First-principles data

Boltzmann equation in the hybrid HSE06 run on O3-type NaCrS2 (R-3m) finished: coherence fraction κC/κL at room temperature (HSE06, BTE) = 1.62 %, mean phonon Γ/ω (HSE06, 300 K) = 1.2 %
r2SCAN run on Ti4ZnBi2 (I4/mcm) finished: theoretical density = 7.91 g cm⁻³, energy relative to competing phases = -11 meV atom⁻¹, cohesive energy of the solid = 3.80 eV atom⁻¹, total density of states (TDOS) at EF = 0.61 per eV per atom
r2SCAN run on monoclinic ditellurium pentoxide (P2₁, monoclinic) finished: K0 = 52 GPa
r2SCAN run on Ca6Al7O16 (I-43d), (100) surface finished: surface energy γ = 1.1 J m⁻²
AMSET without the carriers' screening of phonons (r2SCAN's bands fitted to HSE06's, with spin-orbit coupling) run on MgZnS2 (Pna21), temperature: 900, bands: hse06, carriers: holes, doping: 19 finished: Seebeck coefficient calculated with AMSET at 900 K and a hole concentration of 10¹⁹ cm⁻³ = 560 μV K⁻¹, maximum p-type power factor at 900 K from AMSET = 8.4 μW/(cm K²), AMSET best-axis power factor S²σ at optimal hole doping at 900 K = 9.9 μW/(cm K²), thermoelectric power factor (PF) anisotropy ratio, best/worst axis, with hole doping optimized for the best axis (AMSET, T = 900 K) = 1.5, peak p-type ZT at 900 K with an assumed lattice thermal conductivity = 0.56
r2SCAN+rVV10 run on orthorhombic Au₃Ca₂Y (Cmcm, orthorhombic) finished: G-modulus = 25 GPa, Young's modulus of elasticity = 66 GPa
r2SCAN run on Sr2F5 (Ibam) finished: G-modulus = 39 GPa, Young's modulus of elasticity = 99 GPa
r2SCAN with spin-orbit coupling run on trigonal Sb₃SeTe₂ (P-3m1, trigonal) finished: r2SCAN+SOC band gap = 0.00 eV
Boltzmann equation in PET-OMat, on a structure that the potential relaxed and DFT didn't run on Nd2Pt2O7 (Fd-3m), temperature: 300 finished: relative coherence contribution to the lattice thermal conductivity at room temperature (BTE, machine-learned potential) = 4.97 %, proportion of heat-carrying phonon scattering due to 4-phonon interactions at room temperature (Peierls-Boltzmann equation, machine-learning force field) = 11.7 %, thermal-conductivity-weighted median phonon mean free path at room temperature from the BTE with a machine-learning interatomic potential = 73.0 nm, 300 K lattice thermal conductivity (LTC) along a from the Peierls–Boltzmann equation using a machine-learned potential = 9.68 W/m·K, phononic thermal conductivity κph parallel to the crystallographic b axis at room temperature from the BTE with a machine learning potential (MLP) = 9.68 W/m·K, c-axis phonon thermal conductivity κph at room temperature (Boltzmann transport equation, MLFF) = 9.68 W/m·K
r2SCAN's bands fitted to HSE06's (with spin-orbit coupling) run on orthorhombic silver indium sulfide, temperature: 600, bands: hse06, carriers: electrons, doping: 19 finished: HSE06+SOC band gap of the bands used = 1.61 eV
G0W0 from r2SCAN run on NiAs-type palladium monotelluride finished: τe at 2 eV (G₀W₀) = 3.2 fs, mean free path for inelastic scattering of 2 eV electrons at the G0W0 level = 1.5 nm, mean free path for inelastic scattering of 5 eV electrons at the G0W0 level = 2.3 nm, quasihole lifetime at 2 eV from one-shot GW = 6.7 fs, hot-hole inelastic mean free path λh at 2 eV from one-shot GW = 2.5 nm
r2SCAN run on Rb2Mg5Ga3 (I4/mmm) finished: theoretical density = 3.02 g cm⁻³, energy relative to competing phases = 47 meV atom⁻¹, cohesive energy of the solid = 1.95 eV atom⁻¹, total density of states (TDOS) at EF = 0.51 per eV per atom